First-principles data

Task: estimate the HSE06 on r²SCAN geometries result for a Ga atom (bonded to 4 O; 2.60 Å from the defect) at interstitial H (charge -1; as a hydroxyl; nearest metals Zn at 2.2 Å, Ga at 2.4 Å, Ga at 2.6 Å, In at 2.7 Å and Ga at 3.1 Å) in InGaZnO4 (amorphous) (remark: such values missed their lab check; a learned potential made the glass; the structure isn't a minimum in HSE06; metals trap two of the electrons, and in HSE06 such forms are almost never as stable as charge +1; includes a lasting rearrangement of the glass).
Answer: C_Q (e²qQ/h) of ⁷¹Ga -11.2 MHz

Task: estimate the r²SCAN result for a Ga atom (bonded to 5 O; 2.28 Å from the defect) at interstitial H (charge -1; as H on metal; nearest metals Ga at 1.6 Å, Ga at 2.3 Å, Ga at 2.6 Å, Ga at 2.7 Å and Ga at 3.1 Å) in Ga2O3 (amorphous) (remark: such values missed their lab check; a learned potential made the glass; usually not the lowest form at this charge; includes a lasting rearrangement of the glass).
Answer: C_Q (e²qQ/h) of ⁷¹Ga -15.9 MHz and η (EFG) 0.73